Computed values

According to r²SCAN+rVV10//rev-vdW-DF2, the reaction Al(CH3O)* → Al* + CH3O* on Al-terminated D023-ZrAl3(110) (remark: the same calculation in rev-vdW-DF2 missed its lab check; the barrier may be far too high, as the top wasn't joined to the reactant; no saddle, as the path falls straight to the products) has a ΔE_max of the proposed path vs. adsorbed reactant of 0.41 eV.
According to RPBE//rev-vdW-DF2, the reaction NiCp(NO)* → Ni(NO)* + (Cp)* on Al-terminated NiAl(100) (remark: an adsorbate's ring lies on the surface, and has nearly left its metal; it probably has a faster way to split; no saddle, and the path may rise further) has a ΔE_max of the proposed path vs. adsorbed reactant of 0.21 eV.